Calculated properties

Q: What does PBEsol ΔSCF on r2SCAN+rVV10 geometries give for a surface Ru atom (bonded to H and 9 Ru, and to Si of the adsorbate; 0.1 Å above the adsorbate-free surface's top heavy atom; one of 3 alike) beside reacted SiH3(NMe2) (split into C2H6NSi (on Ru) and 3 × H (on Ru)) on bare Ru(0001) (coverage 0.99 per nm²) (remark: its lab check passed, but had no case like this; other products may be lower)?
A: The core-level Ru 3d5/2 binding energy (from the Fermi level, calibrated to one measured line) is 279.61 eV and the core-level Ru 3d5/2 binding-energy shift (relative to the substrate's own line) is -0.38 eV.

Q: What does RPBE ΔSCF on r2SCAN+rVV10 geometries give for a surface Ru atom (bonded to 6 Al and 4 Ru, and to 2 Cl of the adsorbate; 0.2 Å above the adsorbate-free surface's top heavy atom) beside reacted GeCl4 (split into ClGe (on Ru) and 3 × Cl (on Al and Ru)) on bare RuAl(110) (coverage 1.00 per nm²) (remark: its lab check passed, but had no case like this; its calibration, in a metal, may not carry over; other products may be lower)?
A: The core-level Ru 3d5/2 binding energy (from the Fermi level, calibrated to one measured line) is 278.93 eV.